Computed values

At the r²SCAN with HSE06 band edges level, As_O in α-TeO₂ (under the most favourable growth conditions for the dopant, Δμ_As = -0.78 eV and Δμ_O = -1.58 eV relative to the elemental phases) (remark: not checked against measurements) shows a formation energy with Fermi level at valence band top (charge +3) of -2.70 eV, a formation energy with Fermi level at valence band top (charge +2) of -0.14 eV, a formation energy with Fermi level at valence band top (charge +1) of 1.64 eV, a formation energy with Fermi level at valence band top (charge 0) of 4.03 eV and a formation energy with Fermi level at valence band top (charge -1) of 6.22 eV.
According to HSE06, Hf on Si's site in diamond cubic Si in Fd-3m (with the pure elements as reservoirs) (remark: not converged with the cell's size; a hybrid suits this metal reservoir poorly; not checked against measurements) has a formation energy with Fermi level at valence band top (charge +1) of 2.33 eV.
At the r²SCAN with HSE06 band edges level, Sb_La in hexagonal La₂O₃ (under the most favourable growth conditions for the dopant, Δμ_Sb = 0 eV and Δμ_La = -4.91 eV relative to the elemental phases) (remark: not checked against measurements) shows a formation energy with Fermi level at valence band top (charge +2) of -3.73 eV, a formation energy with Fermi level at valence band top (charge +1) of -0.79 eV, a formation energy with Fermi level at valence band top (charge 0) of 1.03 eV and a formation energy with Fermi level in mid gap of 1.03 eV.
At the r²SCAN+rVV10 with HSE06 band edges level, P_W in 2H-WSe₂ (under the most favourable growth conditions for the dopant, Δμ_P = -0.17 eV and Δμ_W = -1.83 eV relative to the elemental phases) (remark: not checked against measurements) shows a formation energy with Fermi level at valence band top (charge 0) of 2.63 eV, a formation energy with Fermi level at valence band top (charge -1) of 3.16 eV and a formation energy with Fermi level in mid gap of 2.41 eV.
At the r²SCAN with HSE06 band edges + a polaron self-interaction correction level, Cu_Zn in zinc-blende ZnSe (under the most favourable growth conditions for the dopant, Δμ_Cu = -0.41 eV and Δμ_Zn = -1.7 eV relative to the elemental phases) (remark: not checked against measurements) shows a formation energy with Fermi level at valence band top (charge 0) of 0.29 eV.
According to r²SCAN with HSE06 band edges + a hydrogenic model with r²SCAN's band mass, Ge_Zn in tetragonal Zn₂SnO₄ in P4₁22, tetragonal (site 4a, first shell 6 × O at 2.13 Å on average, in the dopant's best-case growth limit, with Ge at -0.12 eV and Zn at -0.48 eV versus their elemental reference phases) (remark: a lower state may be missing; not checked against measurements) has a formation energy with Fermi level at valence band top (charge +1) of -1.89 eV and a formation energy with Fermi level at valence band top (charge 0) of 1.35 eV.
According to r²SCAN with HSE06 band edges, Cr on Li's site in ferroelectric LiNbO3 in R3c (in the growth that favours it most, with chemical potentials relative to the elements of -0.8 eV for Cr and -2 eV for Li) (remark: an unsure finite-size correction; not checked against measurements) has a formation energy with Fermi level at valence band top (charge +5) of -12.32 eV.
According to r²SCAN with HSE06 band edges + a hydrogenic model with r²SCAN's band mass, B at the Zn position in Ga1 In1 O4 Zn1 in R3m, no. 160 (in the growth that favours it most, with chemical potentials relative to the elements of -2.19 eV for B and -0.21 eV for Zn) (remark: not checked against measurements) has a formation energy with Fermi level at valence band top (charge 0) of 1.74 eV.
According to r²SCAN+rVV10 with HSE06 band edges + a hydrogenic model with r²SCAN's band mass, Si_Ga in zinc-blende GaSb in F4̄3m, cubic (under the most favourable growth conditions for the dopant, Δμ_Si = 0 eV and Δμ_Ga = -0.42 eV relative to the elemental phases) (remark: an unsure finite-size correction; not converged with the cell's size; not checked against measurements) has a formation energy with Fermi level at valence band top (charge 0) of 1.17 eV.
According to r²SCAN with HSE06 band edges, Mo_Mg in MgAl₂O₄ spinel in Fd3̄m, cubic (under the most favourable growth conditions for the dopant, Δμ_Mo = 0 eV and Δμ_Mg = -3.05 eV relative to the elemental phases) (remark: an unsure finite-size correction; not checked against measurements) has a formation energy with Fermi level at valence band top (charge +4) of -7.84 eV and a formation energy with Fermi level at valence band top (charge +3) of -6.59 eV.
At the r²SCAN with HSE06 band edges level, Ga_Zr in monoclinic ZrO₂ (under the most favourable growth conditions for the dopant, Δμ_Ga = -3.57 eV and Δμ_Zr = -9.04 eV relative to the elemental phases) (remark: not checked against measurements) shows a formation energy with Fermi level at valence band top (charge +1) of 1.49 eV, a formation energy with Fermi level at valence band top (charge -1) of 3.54 eV and a formation energy with Fermi level in mid gap of 0.94 eV.
At the r²SCAN+rVV10 with HSE06 band edges level, Cr_Bi in rhombohedral Bi₂Te₃ (under the most favourable growth conditions for the dopant, Δμ_Cr = -0.48 eV and Δμ_Bi = -0.01 eV relative to the elemental phases) (remark: not checked against measurements) shows a formation energy with Fermi level at valence band top (charge 0) of 0.49 eV, a formation energy with Fermi level at valence band top (charge -1) of 1.30 eV and a formation energy with Fermi level in mid gap of 0.49 eV.
According to r²SCAN with HSE06 band edges, Zn_Ge in rutile GeO₂ in P4₂/mnm, tetragonal (under the most favourable growth conditions for the dopant, Δμ_Zn = -2.32 eV and Δμ_Ge = -3.25 eV relative to the elemental phases) (remark: not checked against measurements) has a formation energy with Fermi level at valence band top (charge -2) of 6.34 eV and a formation energy with Fermi level in mid gap of 2.58 eV.
At the r²SCAN+rVV10 with HSE06 band edges level, Mgᵢ in B3 AlSb (at the chemical-potential limit giving the lowest formation energy, Δμ(Mg) = -0.5 eV (elemental reference)) (remark: a lower state may be missing; not checked against measurements) shows a formation energy with Fermi level at valence band top (charge +2) of 0.10 eV, a formation energy with Fermi level at valence band top (charge +1) of 1.13 eV and a formation energy with Fermi level in mid gap of 1.85 eV.
At the HSE06 level, Wᵢ in zircon-type ZrSiO₄ (using elemental reference phases for the atomic chemical potentials) (remark: a lower state may be missing; a hybrid suits this metal reservoir poorly; not checked against measurements) shows a formation energy with Fermi level at valence band top (charge 0) of 8.89 eV, a formation energy with Fermi level at valence band top (charge -1) of 14.17 eV, a formation energy with Fermi level at valence band top (charge -2) of 19.51 eV and a formation energy with Fermi level at valence band top (charge -4) of 31.48 eV.
At the r²SCAN with HSE06 band edges level, S_O in B-Nb₂O₅ in C2/c, monoclinic (2-coordinate 8f site with Nb neighbors at d_mean = 1.94 Å, in the growth limit that most favors the defect, μ_S = -0.15 eV and μ_O = -2.71 eV taking the pure elements as zero) (remark: not checked against measurements) shows a formation energy with Fermi level at valence band top (charge +5) of -10.56 eV, a formation energy with Fermi level at valence band top (charge +4) of -8.47 eV, a formation energy with Fermi level at valence band top (charge +3) of -5.33 eV, a formation energy with Fermi level at valence band top (charge +2) of -3.34 eV, a formation energy with Fermi level at valence band top (charge +1) of -0.42 eV and a formation energy with Fermi level at valence band top (charge 0) of 1.71 eV.